DFT results

1. Co<sub>0.75</sub>Ni<sub>2.25</sub>B (Pnma), random alloy: r2SCAN ΔE<sub>f</sub> -0.19 eV atom⁻¹
2. CuGaGeTe4 (I-4), (001) surface, ending in Ga over 2 Te and, on the other side, ending in 2 Te over CuGe: r²SCAN+rVV10 mean surface excess energy per unit area 0.68 J/m2, azimuthally averaged mean surface stress (tensile > 0) 0.7 N/m
3. rutile tin(IV) oxide, Co<sub>Sn</sub>: r²SCAN with HSE06 band edges (remark: further charges may be stable) zero-phonon transition energy for electron capture by the q = +1 defect 2.05 eV, lattice reorganization energy λ (e⁻ capture, initial q = +1) 0.50 eV, ⟨ħω⟩ (e⁻ capture, initial q = +1) 71 meV, lower limit of the Huang-Rhys parameter for electron capture at q = +1 7.1, classical activation energy for non-radiative electron capture by a centre of charge +1 1.18 eV, peak emission energy E<sub>em</sub> for electron capture at charge +1 (if radiative) 1.54 eV
4. LaMgPdGe<sub>2</sub> (I-4m2), (001) surface plane, MgPd termination above Ge: r2SCAN work function 3.89 eV
5. Ca<sub>2</sub>Ti<sub>3</sub>O<sub>8</sub> (C2/m), Ti<sub>Ca</sub>, Δμ at the growth limit of lowest defect ΔH<sub>f</sub>: r²SCAN with HSE06 band edges (remark: further charges may be stable) formation energy in the +3 charge state with the Fermi level at the valence band maximum -7.59 eV, formation energy in the +2 charge state with the Fermi level at the valence band maximum -6.76 eV, formation energy in the +1 charge state with the Fermi level at the valence band maximum -3.15 eV
6. α-calcium tetrahydroborate (Fddd), (011) surface plane, H termination above B, 3 H and Ca, from the bulk band edges: HSE06 EA 2.62 eV
7. MnIr<sub>8</sub> (I4/mmm), (100) surface plane, MnIr<sub>2</sub> termination above 3 Ir: r2SCAN work function 4.53 eV
8. A15 triniobium germanide (Pm-3n), (110) surface plane, Nb termination above Nb and Nb: r2SCAN work function 3.60 eV
9. TlCu<sub>2</sub>S<sub>2</sub> (I4/mmm): r2SCAN theoretical bandgap 0.00 eV
10. monoclinic hafnium(IV) oxide (P2<sub>1</sub>/c), Lu<sub>Hf</sub>-C<sub>O</sub>: PBE0 (remark: the host may rearrange around C_O–Lu_Hf(+5); C_O–Lu_Hf(+5) may not be converged; the host may rearrange around C_O(+6); C_O(+6) may not be converged) binding energy of the complex for (C<sub>O</sub>–Lu<sub>Hf</sub>)<sup>•••••</sup> from C<sub>O</sub><sup>••••••</sup> + Lu<sub>Hf</sub>′ (energy released on pairing) 1.52 eV
11. skippenite (Bi<sub>2</sub>TeSe<sub>2</sub>), Ni<sub>Bi</sub>: r²SCAN+rVV10 with HSE06 band edges (remark: further charges may be stable) emission FWHM at 300 K for electron capture in charge state +1 0.30 eV
12. BaIn<sub>2</sub> (Imma), (011) surface plane, Ba termination above In: r2SCAN surface energy per unit area 0.48 J/m2
13. CdS (cadmium monosulfide) (P6<sub>3</sub>mc), (10-10) surface plane, CdS termination above Cd<sub>2</sub>S<sub>2</sub>, from the bulk band edges: r²SCAN+rVV10 EA 4.83 eV [lab value: CdS (wurtzite, P63mc): electron affinity = 4.73 eV]
14. kagome Fe<sub>3</sub>Sn<sub>2</sub> (R-3m), (01-12) surface plane, Sn termination above 2 Fe: r2SCAN magnetization integrated within the sphere around each topmost Fe atom 2.84 Bohr magnetons
15. Zr<sub>2</sub>N<sub>2</sub>S (P-3m1), (01-11) surface plane, N termination above Zr: r2SCAN mean in-plane tensile surface stress 2.7 N/m
16. olivine-type Mg<sub>2</sub>SiS<sub>4</sub>, S<sub>Si</sub>: r²SCAN with HSE06 band edges zero-phonon line for hole capture in charge state -1 2.29 eV, Franck–Condon shift for hole capture at charge -1 0.98 eV, luminescence peak if a centre of charge -1 captures a hole radiatively 1.31 eV, 300 K emission peak width (FWHM) for capture of a VBM hole by the -1 charge state 0.55 eV